First-principles data

Within r2SCAN, CuAuSeS3 [No. 11] is found to have a modulus of the gold nuclear quadrupole coupling e²Qq/h of 293 MHz and a highest ν_NQR(Au) of 147 MHz.

Electrons in Bi2Sn3Te2S4 [No. 166] was studied in HSE06+SOC, where its (S²σ/τ)_max at T = 300 K equals 4.4 ×10¹⁰ W/(m K² s), its (S²σ/τ)_max at T = 600 K equals 16 ×10¹⁰ W/(m K² s) and its (S²σ/τ)_max at T = 900 K equals 28 ×10¹⁰ W/(m K² s).

Within r2SCAN+SOC, Ti5CrIr4 [No. 123] is found to have a magnetic anisotropy constant K of 0.076 MJ/m³ and a magnetic anisotropy energy (MAE) of 0.070 meV per magnetic atom.

Within r2SCAN, SrPt2Zn9 [No. 141] is found to have an electric field gradient Vzz at Pt of 14.3 ×10²¹ V/m² and a platinum electric field gradient (EFG) asymmetry parameter of 0.55.

Within r2SCAN, the 193Ir Mössbauer spectrum of PdCrIrO6 [P-31c] is found to have a quadrupole splitting (QS) at the Ir site of 1.48 mm/s, an electric field gradient Vzz at Ir of 9.60 ×10²¹ V/m² and an iridium electric field gradient (EFG) asymmetry parameter of 0.00.

Within r2SCAN, Ti2Nb3Cu2 [No. 12] is found to have a Curie–Weiss θ of 204 K.

Within r2SCAN with HSE06 band edges, a vanadium atom occupying a tantalum lattice site in Ta2O3(TeO3)2 [No. 14] (4e site at (0.37, 0.0, 0.6), most favorable growth conditions for the defect) is found to have a defect formation energy with EF halfway between the VBM and CBM of 0.67 eV.

The 197Au Mössbauer spectrum of Fr3AuSi4 [No. 59] was studied in r2SCAN, where its quadrupole splitting (QS) at the Au site equals -5.26 mm/s, its electric field gradient Vzz at Au equals -49.6 ×10²¹ V/m² and its gold electric field gradient (EFG) asymmetry parameter equals 0.09.

Mg2PdAu [No. 123] was studied in r2SCAN, where its electric field gradient Vzz at Au equals -4.54 ×10²¹ V/m², its gold electric field gradient (EFG) asymmetry parameter equals 0.00, its modulus of the gold nuclear quadrupole coupling e²Qq/h equals 60.0 MHz and its highest ν_NQR(Au) equals 30.0 MHz.

CrIr3 [No. 194] was studied in r2SCAN, where its TMF equals 352 K, its Curie–Weiss θ equals 352 K and its energy span of the magnon dispersion equals 155 meV.

Within r2SCAN, NASICON-type TlTi2(PO4)3 (calculated at 300 K) is found to have an intragrain lattice thermal conductivity along c for a grain size of 100 nm of 2.4 W/m·K.

Within r2SCAN+rVV10, C6H4Cl2N2NiO [P2/c] (at 300 K) is found to have a median free path of the heat carriers of 12 nm and a median τ of heat-carrying phonons of 5.2 ps.

Within r2SCAN+U, Mn3VO8 [No. 36] is found to have an rms displacement u_rms of O along [100] at T = 298 K of 0.066 Å, a root-mean-square displacement of oxygen atoms along b at 298 K of 0.066 Å and a 298 K rms displacement ⟨u_c²⟩^(1/2) of oxygen atoms of 0.071 Å.

Pb3O2(SO4) [P21/m] was studied in r2SCAN+rVV10 and r2SCAN, where its polaron mass for electrons equals 3.4 m0.

Within r2SCAN, LiLaGe [No. 189] is found to have a lithium electric field gradient (EFG) asymmetry parameter of 0.30, a modulus of the lithium nuclear quadrupole coupling e²Qq/h of 0.049 MHz and a highest ν_NQR(Li) of 0.025 MHz.

Within r2SCAN+U, TlFeIrO6 [No. 149] is found to have a modulus of the iridium nuclear quadrupole coupling e²Qq/h of 59.4 MHz and a highest ν_NQR(Ir) of 32.3 MHz.

CaCo2P2 [No. 139] was studied in r2SCAN+SOC, where its magnetic anisotropy constant K equals -0.46 MJ/m³ and its magnetic anisotropy energy (MAE) equals -0.10 meV per magnetic atom.

The 197Au Mössbauer spectrum of Rb8AuI4Cl3 [No. 166] was studied in r2SCAN+rVV10, where its quadrupole splitting (QS) at the Au site equals -0.32 mm/s, its electric field gradient Vzz at Au equals -2.98 ×10²¹ V/m² and its gold electric field gradient (EFG) asymmetry parameter equals 0.00.

The 193Ir Mössbauer spectrum of SrRuIrSn2 [No. 129] was studied in r2SCAN, where its quadrupole splitting (QS) at the Ir site equals -0.89 mm/s, its electric field gradient Vzz at Ir equals -5.78 ×10²¹ V/m² and its iridium electric field gradient (EFG) asymmetry parameter equals 0.00.

Within r2SCAN, YRh2Pt3 [No. 65] is found to have a rhodium electric field gradient (EFG) asymmetry parameter of 0.92.

The 189Os Mössbauer spectrum of ZrOsP [No. 189] was studied in r2SCAN, where its signed quadrupole coupling constant (QCC) of Os equals -0.80 mm/s, its electric field gradient Vzz at Os equals -1.12 ×10²¹ V/m² and its osmium electric field gradient (EFG) asymmetry parameter equals 0.29.

Within r2SCAN+U, CuMnFe4O8 [No. 216] is found to have a N(EF) of 0.07 per eV per atom and a bare Sommerfeld coefficient of 2.4 mJ/(mol K²).

perovskite YScO3(110) on rhombohedral Sb2TeSe2(0001) was studied in r2SCAN+rVV10, where its interface dipole Δ equals -0.35 eV.

Within r2SCAN, Ba8Mg2Ag [C2/m] is found to have a cohesion energy of 2.10 eV per atom, a N(EF) of 0.83 per eV per atom, a bare Sommerfeld coefficient of 21.4 mJ/(mol K²) and a theoretical density of 3.81 g/cc.

Within r2SCAN, the 193Ir Mössbauer spectrum of Y10IrAl3 [P63/mmc] is found to have a quadrupole splitting (QS) at the Ir site of 6.16 mm/s, an electric field gradient Vzz at Ir of 40.0 ×10²¹ V/m² and an iridium electric field gradient (EFG) asymmetry parameter of 0.00.

Within r2SCAN+rVV10, YAlSe3 [Cmc21] is found to have an Y RMS displacement per axis at 0 K of 0.043 Å, an Al RMS displacement per axis at 0 K of 0.054 Å and a Se RMS displacement per axis at 0 K of 0.046 Å.

As vacancy in SrAs2O6 [P-31m] was studied in r2SCAN with HSE06 band edges, where its (+1/0) defect level above the top of the valence band equals 1.69 eV.

Cr3Se2S2 [No. 12] was studied in r2SCAN+SOC, where its μ_orb of Se (spins ∥ [0.32 0 1]) equals 0.010 μB and its Se orbital moment for magnetization along the b axis equals 0.007 μB.

Holes in HP2-SiS2 was studied in r2SCAN+SOC, where its (S²σ/τ)_max at T = 300 K equals 8.2 ×10¹⁰ W/(m K² s), its (S²σ/τ)_max at T = 600 K equals 10 ×10¹⁰ W/(m K² s) and its (S²σ/τ)_max at T = 900 K equals 12 ×10¹⁰ W/(m K² s).

Within r2SCAN with HSE06 band edges, Pb_Bi in Bi3Ga5O12 [No. 230] (defect formation energy minimized over growth conditions) is found to have a formation energy E_f of the defect with charge +1 for a Fermi level at the top of the valence band of -0.38 eV and a formation energy E_f of the defect with charge 0 for a Fermi level at the top of the valence band of 0.80 eV.

Within HSE06+SOC, electrons in NaYO2 [No. 15] is found to have a Seebeck coefficient (1e+18 cm⁻³ doping, 300 K) of -393 μV K⁻¹, a Seebeck coefficient (1e+19 cm⁻³ doping, 300 K) of -206 μV K⁻¹, a Seebeck coefficient (1e+20 cm⁻³ doping, 300 K) of -103 μV K⁻¹ and a Seebeck coefficient (1e+21 cm⁻³ doping, 300 K) of -54 μV K⁻¹.

Within r2SCAN, the 197Au Mössbauer spectrum of Y3AuIn2 [P4/mmm] is found to have a quadrupole splitting (QS) at the Au site of 0.69 mm/s, an electric field gradient Vzz at Au of 6.47 ×10²¹ V/m² and a gold electric field gradient (EFG) asymmetry parameter of 0.00.